| Formula | Space group | System | Method | Result |
|---|---|---|---|---|
| Cr2AlAs | P21, no. 4 | -3% biaxial strain in the (100) plane | DFT-PBEsol | distance from Al to its farthest first-shell neighbor 2.935 Å; strain along the (100) plane normal 2.162 % |
| Co2Ag2In3Al3 | Pm, no. 6 | -4.5% biaxial strain in the (001) plane | DFT-PBEsol | distance from Al to its farthest first-shell neighbor 3.347 Å; strain along the (001) plane normal 6.950 % |
| Zn2Al5 | C2/m | +1.5% biaxial strain in the (001) plane | DFT-r2SCAN | distance from Al to its farthest first-shell neighbor 2.887 Å; strain along the (001) plane normal -1.084 % |
| Ce2Al2GeSi | Imm2, no. 44 | -2% uniaxial strain along [001] | DFT-PBE | distance from Al to its farthest first-shell neighbor 2.458 Å; average transverse strain 0.669 % |
| AlNbO4 | Imm2, no. 44 | - | DFT-PBE | distance from Al to its farthest first-shell neighbor 1.952 Å |
| Ga5AlSb6 | C222, no. 21 | -1.5% biaxial strain in the (001) plane | DFT-PBE | distance from Al to its farthest first-shell neighbor 2.682 Å; strain along the (001) plane normal 1.250 % |
| SrAl2ZrO6 | Imm2, no. 44 | -0.8% biaxial strain in the (001) plane | DFT-PBE | distance from Al to its farthest first-shell neighbor 2.041 Å; strain along the (001) plane normal 0.446 % |
| Al5BN3P3 | Cm, no. 8 | at 12 GPa | DFT-PBEsol | distance from Al to its farthest first-shell neighbor 2.395 Å; (V − V0)/V0 -13.52 % |
| HfZr2Ni3Al3 | Amm2, no. 38 | - | DFT-PBEsol | distance from Al to its farthest first-shell neighbor 2.990 Å |
| monoclinic GaAlO3 | - | -1% biaxial strain in the (001) plane | DFT-PBEsol | distance from Al to its farthest first-shell neighbor 1.797 Å; strain along the (001) plane normal 0.616 % |
| Ni2AlAs | Pmc21, no. 26 | +3% biaxial strain in the (100) plane | DFT-PBEsol | distance from Al to its farthest first-shell neighbor 2.522 Å; strain along the (100) plane normal -3.549 % |
| CoRh2CuAl8 | Cmmm | - | DFT-PBE | distance from Al to its farthest first-shell neighbor 3.031 Å |
| RuCoCu4Al6 | P2/m, no. 10 | at 1.5 GPa | DFT-PBEsol | distance from Al to its farthest first-shell neighbor 3.146 Å; (V − V0)/V0 -1.099 % |
| CuAl2O2S2 | Imma | +0.5% uniaxial strain along [010] | DFT-PBEsol | distance from Al to its farthest first-shell neighbor 1.953 Å; average transverse strain -0.083 % |
| Li2NiAlO4 | C2/m, no. 12 | +3% biaxial strain in the (001) plane | DFT-PBEsol | distance from Al to its farthest first-shell neighbor 1.959 Å; strain along the (001) plane normal -1.655 % |
| Ga3Al3AsP5 | P1 | - | DFT-PBE | distance from Al to its farthest first-shell neighbor 2.458 Å |
| GaAlS3 | Cc, no. 9 | -1.5% biaxial strain in the (001) plane | DFT-r2SCAN | distance from Al to its farthest first-shell neighbor 2.303 Å; strain along the (001) plane normal 0.533 % |
| Hf2CuAl3 | Cm | -3% biaxial strain in the (001) plane | DFT-PBEsol | distance from Al to its farthest first-shell neighbor 2.948 Å; strain along the (001) plane normal 2.418 % |
| AlInGa4P4As2 | Cm, no. 8 | +1% biaxial strain in the (100) plane | DFT-PBEsol | distance from Al to its farthest first-shell neighbor 2.447 Å; strain along the (100) plane normal -0.495 % |